Calculated properties

PBE0-D3(BJ)/SMD//B3LYP-D4 run on Si–N bond cleavage by H2O, aided by H2PO4⁻(aq), in the Si(NH2)3-NHSiH3 cluster model of silicon nitride, 3 extra explicit H2O, [etchant] = 1 M, associative pathway (remark: this method missed its lab check) finished: Gibbs free energy of the reactant complex relative to the separated reactants at 25 °C = 2.5 kJ/mol, ΔG_TS1 relative to the sum of the isolated reactants (Si–O bond making, T = 25 °C) = 29.9 kJ/mol, ΔG for forming the first intermediate, an adduct, from the separate reactants at 25 °C = 5.5 kJ/mol, ΔG(separated reactants → TS2) at 25 °C (H transfer) = 3.3 kJ/mol, G(INT2, adduct) − G(separated reactants) at 25 °C = -19.8 kJ/mol, G(TS3, H transfer) − G(isolated reactants) at 25 °C = -9.0 kJ/mol
HSE06 run on an O vacancy in a stack of monoclinic HfO2(010) between W(110) electrodes, 6.3 Å from the electrode's outer plane at interface 1, in the monoclinic HfO2, at a site bonded to 3 Hf, 9.4×10¹³ per cm² (remark: one site in one model; not checked against measurements) finished: defect formation energy at the electrode Fermi level, referenced to O2 molecules = 6.36 eV, ΔE(O at this site → O interstitial inside the metal electrode), negative if downhill = 7.02 eV, energy change on moving this site's O atom to the closer interface (negative if energetically favorable) = 1.57 eV
HSE06 run on a Si dangling bond (backed by two N and one O) near the interface of Si4O5N2 on Si(001), 4.1 Å into the amorphous Si4O5N2 from interface 1 (remark: one site in one model; one charge is only metastable; this method missed its lab check) finished: Et − Ev (+1/0), Si = -0.12 eV, separation of the Si conduction-band bottom from the +1/0 charge-state transition level, E_CBM − ε = 1.24 eV, thermodynamic transition level ε(+1/0) relative to the valence band maximum of amorphous Si4O5N2 = 2.25 eV, (+1/0) charge transition level below the CBM of amorphous Si4O5N2 = 3.76 eV, Et − Ev (0/-1), Si = 1.31 eV, separation of the Si conduction-band bottom from the 0/-1 charge-state transition level, E_CBM − ε = -0.18 eV
RPBE on rescaled r²SCAN geometries run on RuSi (Pm-3m, cubic), F_i, most favorable site, F coordination: 1 Si, host Si off-lattice, F reference: F2(g) (remark: not checked against measurements) finished: solution energy E_sol excluding zero-point energy = 2.66 eV, E_sol incl. r2SCAN ZPE = 2.71 eV